Crystal; System; Method; Remark; Result
clean Ru(0001); "reaction Hf(NMe2)4 → C8H23HfN4* + H* (by C-H scission; Hf(NMe2)4 = tetrakis(dimethylamido)hafnium) at a full inhibitor layer of benzotriazole (bound by benzotriazole → C6H5N3*; 1.9 per nm²), less one molecule per cell,, 10 Pa gas pressure, 1.57 nm² cell"; transition-state theory on r2SCAN+rVV10; "not checked against measurements; with estimated vibrations"; "Arrhenius activation energy of the reaction from the adsorbed state (250 °C) 0.38 eV; log10 of the prefactor of the reaction from the adsorbed state in s⁻¹ (250 °C) 13.1; log10 of the rate constant of the reaction from the adsorbed state in s⁻¹ (250 °C) 9.5; log10 of the reverse rate constant in s⁻¹ (250 °C) 4.9; log10 of the reaction probability per collision (250 °C) 0.0"
O vacancy near the amorphous HfO2/amorphous Al2O3 interface; 0.9 Å into the amorphous Al2O3 from interface 1, total charge 0, reaction: the O vacancy + H2 → 2 H on its cations; r2SCAN+rVV10 + transition-state theory with a kT/h prefactor; "one path at one site in one model; the products have a lower arrangement; not checked against measurements"; "log10 of the zero-point-corrected reverse rate per second (at 125 °C) -1.7; log10 of the zero-point-corrected reverse rate per second (at 400 °C) 4.5"